Calculated properties

GGA-PBE gives TmCr4Sb2 [P42nm] a volume of 17.5 Å³/atom.